| compound | space group | system | functional | remark | conduction band minimum below the vacuum level [eV] |
|---|---|---|---|---|---|
| Ag2CaS2(11-20) slab | P-3m1, no. 164 | 10.3 Å thick | HISS | - | 3.20 |
| PbTe2(100) slab | I4/mcm, no. 140 | 10.3 Å thick | HSE06 | doubtful | 4.69 |